Calculated properties

## Si0.5Ge0.5(100)-(2×1), with one H on each dimer atom, then modified (added O: 6.5 per nm²), recoil ejection of SiH from the surface, kick along the outward normal to the group SiH as a whole, which has 3 Si-O bonds to the surface and whose Si lies 1.21 Å below the highest atom, 1.22 nm² cell at 0 K, one trajectory after a recoil of 19.42 eV, the departing fragment being the kicked atoms with any ligands that hung on them, less any that have broken away
r2SCAN molecular dynamics results
greatest force pulling the departing fragment back: 10.72 eV/Å
rise of the departing fragment at the greatest force: 1.09 Å

## reconstructed bare monoclinic HfO2(001) with 2.8 nm⁻² of O sites then each taken by 2 Br, recoil ejection of HfBr from the surface, kick along the outward normal to the group HfBr as a whole, which has 3 Hf-O and 1 Hf-Br bonds to the surface and whose Hf lies 2.47 Å below the highest atom, 1.06 nm² cell at 0 K, one trajectory after a recoil of 15.04 eV, the departing fragment being the kicked atoms with any ligands that hung on them, less any that have broken away
r2SCAN molecular dynamics results
remark: may be off, as the trajectory didn't conserve energy well
greatest force pulling the departing fragment back: 6.94 eV/Å
rise of the departing fragment at the greatest force: 1.02 Å

## initially bare wurtzite ZnO(10-10), then modified (O replaced by 2 Cl: 4.5 per nm²), recoil ejection of ZnCl from the surface, kick along the outward normal to the group ZnCl as a whole with ligands that it shared with its neighbours, which has 1 Zn-O, 2 Zn-Cl and 1 Cl-Zn bonds to the surface and whose Zn lies 1.23 Å below the highest atom, 1.34 nm² cell at 0 K, one trajectory after a recoil of 9.182 eV, the departing fragment being the kicked atoms with any ligands that hung on them, less any that have broken away
r2SCAN molecular dynamics results
remark: may be off, as the trajectory didn't conserve energy well
greatest force pulling the departing fragment back: 2.78 eV/Å
rise of the departing fragment at the greatest force: 3.72 Å

## (111) surface of copper, initially bare, with 6.1 nitrogen atoms added per square nanometer, recoil ejection of CuN from the surface, kick along the outward normal to the group CuN as a whole with ligands that it shared with its neighbours, which has 5 Cu-Cu, 1 Cu-N and 3 N-Cu bonds to the surface and whose Cu is outermost, 0.66 nm² cell at 0 K, one trajectory after a recoil of 8.445 eV, the departing fragment being the kicked atoms with any ligands that hung on them, less any that have broken away
r2SCAN molecular dynamics results
greatest force pulling the departing fragment back: 5.01 eV/Å
rise of the departing fragment at the greatest force: 1.23 Å

## restructured form of amorphous InGaZnO4 with OH, subsequently with OH swapped for F at 6.9/nm², recoil ejection of GaF from the surface, kick along the outward normal to the group GaF as a whole with ligands that it shared with its neighbours, which has 3 Ga-O, 1 Ga-F and 1 F-In bonds to the surface and whose Ga lies 1.70 Å below the highest atom, 1.16 nm² cell at 0 K, one trajectory after a recoil of 14.17 eV, the departing fragment being the kicked atoms with any ligands that hung on them, less any that have broken away
r2SCAN molecular dynamics results
remark: a learned potential made the glass
greatest force pulling the departing fragment back: 6.64 eV/Å
rise of the departing fragment at the greatest force: 0.61 Å

## (110) surface of molybdenum, initially bare, with 14.3 hydrogen atoms added per square nanometer, recoil ejection of MoH from the surface, kick along the outward normal to the group MoH as a whole with ligands that it shared with its neighbours, which has 10 Mo-Mo, 2 Mo-H and 2 H-Mo bonds to the surface and whose Mo lies 1.08 Å below the highest atom, 0.84 nm² cell at 0 K, one trajectory after a recoil of 8.426 eV, the departing fragment being the kicked atoms with any ligands that hung on them, less any that have broken away
r2SCAN molecular dynamics results
greatest force pulling the departing fragment back: 3.37 eV/Å
rise of the departing fragment at the greatest force: 0.56 Å